| formula | space group | system | functional | band-gap energy of the bands employed, from HSE06 with spin-orbit coupling (SOC) [eV] |
|---|---|---|---|---|
| Se11S | P2 | temperature: 600, bands: hse06, carriers: holes, doping: 19 | r2SCAN's bands fitted to HSE06's (with spin-orbit coupling) | 1.64 |
| tetragonal NaMgBi | No. 129 | temperature: 900, bands: hse06, carriers: holes, doping: 19 | r2SCAN's bands fitted to HSE06's (with spin-orbit coupling) | 0.15 |
| cubic NaCu₃HfSe₄ | No. 215 | temperature: 900, bands: hse06, carriers: electrons, doping: 19 | r2SCAN's bands fitted to HSE06's (with spin-orbit coupling) | 2.40 |
| chalcopyrite BeSnAs2 | I-42d | - | r2SCAN's bands fitted to HSE06's (with spin-orbit coupling) | 1.22 |